Computed values

Y3Mg3Au2Zn (P-62m) by r²SCAN → states at the Fermi level per eV per atom of its element (Y 4d) 1.14, states at the Fermi level per eV per atom of its element (Au 5d) 0.058, states at the Fermi level per eV per atom of its element (Zn 3d) 0.007
Y<sub>2</sub>Mg<sub>3</sub>Ag<sub>9</sub> (C222) by r²SCAN → states at the Fermi level per eV per atom of its element (Y 4d) 1.29, states at the Fermi level per eV per atom of its element (Ag 4d) 0.041